Calculated properties

bare W(110), surface W atom (bonded to 10 W, and to C and Ru of the adsorbate; level with the adsorbate-free surface's top heavy atom) beside intact adsorbed RuCp2, coverage 0.88 per nm²
functional: r2SCAN ΔSCF on r2SCAN+rVV10 geometries
remark: its lab check passed, but had no case like this; partly dissociated, with a bond stretched by over 18%
W 4f7/2 binding energy (referenced to the Fermi level, calibrated to one measured line): 31.32 eV
XPS chemical shift of W 4f7/2 from the substrate component: -0.07 eV
initial-state contribution to the substrate-referenced tungsten 4f7/2 binding-energy shift: 0.03 eV
final-state contribution to the W 4f7/2 core-level shift relative to the substrate peak: -0.10 eV

one added water molecule (whole or as two hydroxyls) in amorphous In-Ga oxide (In:Ga = 2:1), at a site beside a void where it rests at charge 0 as two hydroxyls, with O bonded to In at 2.16 Å, In at 2.20 Å, In at 2.46 Å, and O bonded to Ga at 2.07 Å, Ga at 2.09 Å, In at 2.38 Å, Fermi level at the conduction band minimum, against water vapour
functional: HSE06 (relaxed in HSE06)
remark: a learned potential made the glass; not checked against measurements, and a related check on crystals missed; without dispersion; one site in one model
charged-state formation energy (q = 0): -1.30 eV

Si–Si bond rupture in aqueous medium with OH⁻ as the etching species (silicon represented by the cluster Si(SiH3)F2–SiH3), 3 added explicit waters, c(etchant) = 1 mol/L, along the associative path
functional: DLPNO-CCSD(T)/CBS//B3LYP-D4 plus ωB97M-V/SMD solvation
remark: this method missed its lab check
activation free energy at 25 °C (largest rise from the reactants or any earlier minimum): 44.6 kJ mol⁻¹
log10 of the reaction rate per bond in 1/s from the Eyring equation at 25 °C with 1 M etchant: 5.0

Br-substituted m-ZrO2(-111), initially bare, with 5.3 O per nm² removed and 2 Br added for each, lateral cell area of 1.33 nm²
functional: r2SCAN+rVV10
remark: a rebuilt layer, which a real surface needn't reach; from a provisional projection
average ICOHP of the intact Zr–O back bonds before surface modification (lifted surface Zr bonded to 3 added Br): -3.25 eV
mean post-modification ICOHP of the unbroken back bonds to oxygen for a lifted surface zirconium atom bonded to 3 of the added bromine atoms: -4.49 eV

amorphous In-Ga-Zn oxide (In:Ga:Zn = 10:1:1), O atom (neighbours Zn at 1.93 Å (which has 4 O), In at 2.01 Å (4 O), In at 2.08 Å (6 O)), defect-free, quenched sample 4, 1 eV broadening, energy scale calibrated to ZnO's measured peak
functional: LAK with a full core hole on r2SCAN geometries
remark: not checked against measurements; a learned potential made the glass
O K-edge XANES peak height (absolute cross section, peak 1 of 3): 0.93 Mb
O K-edge XAS peak cross-section (peak 2 of 3): 0.59 Mb
maximum cross-section of the 3rd of 3 peaks in the O K-edge absorption spectrum: 0.40 Mb

CH3CH2C on Si-terminated TiSi(210) (b < c < a setting)
functional: RPBE//rev-vdW-DF2
remark: the same calculation in rev-vdW-DF2 missed its lab check
formation energy relative to CH4(g) and H2(g): 3.24 eV

gaseous Mg(iPr-amd), name: (N,N'-diisopropylacetamidinato)magnesium
functional: binary-encounter-Bethe (BEB) theory on Hartree-Fock orbitals with an ωB97M-V threshold
remark: not checked against measurements
total ionization cross section at an incident electron energy of 8 eV: 1.20 Å²
total ionization cross section at an incident electron energy of 10 eV: 2.22 Å²
total ionization cross section at an incident electron energy of 12 eV: 3.15 Å²
total ionization cross section at an incident electron energy of 15 eV: 5.37 Å²
total ionization cross section at an incident electron energy of 20 eV: 10.9 Å²
total ionization cross section at an incident electron energy of 30 eV: 19.1 Å²

trigonal ditungsten carbide [P-31m], migration of the hydrogen interstitial
functional: PBEsol on rescaled r2SCAN geometries
remark: not checked against measurements; reaching this path from the most stable site may cost more
activation energy for migration in the (001) plane neglecting zero-point energy: 0.45 eV
ZPE-corrected (001) in-plane migration barrier (ZPE from r2SCAN): 0.54 eV

oxygen-deficient Y-doped rutile TiO2 (2 Ti-site Y and 1 O vacancy in 8 f.u.), most energetically favorable configuration examined, (101) film epitaxially constrained to the SnO2 lattice, symmetry P1, ideal rutile parent-cell axes
functional: r2SCAN+rVV10
remark: this method missed its lab check; r2SCAN+rVV10 missed a lab check of how strain shifts anatase's soft mode; undoped rutile TiO2 comes out much too soft
soft-mode wavenumber along a: 220 1/cm
soft-mode frequency (E ∥ b): 220 1/cm
frequency of the c-polarised soft phonon: 123 1/cm
soft-mode dielectric strength normalised to the sum over all polar phonons (E ∥ a): 0.12
b-axis soft-mode contribution normalized to the b-axis ionic dielectric constant: 0.13
relative contribution of the soft mode to the lattice dielectric constant along c: 0.27

zinc oxide, Ni_{Zn}, charge +1, spin 3/2, about C3v symmetry, nucleus: O with 4 Zn at 1.95 to 1.98 Å, 4.96 Å from the atom with the most spin, mean of 6 alike
functional: DD-PBE0 on HSE06 geometries
a_iso(¹⁷O): -0.44 MHz
¹⁷O dipolar hyperfine coupling T (A∥ = a_iso + 2T): -0.36 MHz
eQV_zz/h at the ¹⁷O nucleus: -0.44 MHz
∫(ρ↑ − ρ↓) dV over the atom's Voronoi cell: 0.005 electrons

α-cristobalite SiO2(101) terminated by 4.9 non-geminal single silanol groups per nm², reaction O-H* + SiHCl3 → O-SiHCl2* + HCl (first ligand exchange), 1.63 nm² slab cell
functional: transition-state theory on HSE06-D3(BJ)//r2SCAN+rVV10
remark: r2SCAN+rVV10 missed its lab check on barriers
log10 k_ads→TS (k in s⁻¹) at 300 °C: 4.6
log10 k_ads→TS (k in s⁻¹) at 400 °C: 5.6

pseudomorphic Pt on Ir(110), 2 monolayers
functional: r2SCAN+rVV10
Φ: 5.25 eV
min. distance, first deposited layer to substrate iridium atoms: 2.75 Å
average Bader charge of the first-layer atoms: -0.05 e
layer-resolved Hirshfeld spin moment per atom of the top layer, absolute value: 0.00 μB
surface-layer d-band centre with respect to the Fermi level: -2.34 eV

amorphous oxide with a metal composition of In:Ga:Zn = 1:1:4, Ga atom (bonded to 5 O; 3.54 Å from the defect) at an O vacancy holding one H (charge +1; as H on metal; the missing O was bonded to 1 Ga and 3 Zn; nearest metals Ga at 1.7 Å, Zn at 1.9 Å, Zn at 2.5 Å, Zn at 2.6 Å and Zn at 3.2 Å)
functional: r²SCAN
remark: such values missed their lab check; a learned potential made the glass; includes a lasting rearrangement of the glass
⁷¹Ga quadrupolar coupling constant C_Q: 23.2 MHz
asymmetry parameter η of the electric field gradient tensor: 0.88

S substituting for Ru at the metastable form of the coincidence interface of RuAl(110) with O-terminated α-quartz SiO2(0001), one impurity atom per 1.26 nm², near-coincidence match of 10:6 surface cells, in-plane rotation 0°, misfit accommodated by straining SiO2 1.1% and -1%
functional: r²SCAN
remark: not checked against measurements; an idealized interface, with no sites tried inside the SiO2; the partner has distorted; the clean interface may be only metastable; a lower, rearranged form isn't counted; the host has moments that may be an artifact; the interface was relaxed in a higher electronic state
solute binding energy at the most stable site relative to a substitutional site in bulk RuAl, negative if bound: -4.26 eV

gas-phase dissociative electron attachment e⁻ + dmamp → (CH3)2NCH2C(CH3)2⁻ + O, parent molecule: 1-dimethylamino-2-methyl-2-propoxyl radical
functional: ωB97M-V//ωB97X-D3(BJ)
remark: not checked against measurements
thermochemical threshold at 0 K: 3.86 eV

the first transition state in the aqueous oxidation of the Si-H bond of Si(OSiH3)3-H (a cluster model of silicon's native oxide) by peracetic acid with HF, 3 further explicit waters, etchant at 1 mol/L, its parts already together, multistep oxidation; at this point: Si-O forms and H transfer
functional: B3LYP-D4/C-PCM
length of the Si–H bond to the leaving group: 1.472 Å
imaginary frequency (absolute value): 333 1/cm
length of the partially formed Si-O bond: 2.085 Å
attack angle relative to the bond to the leaving group: 74 °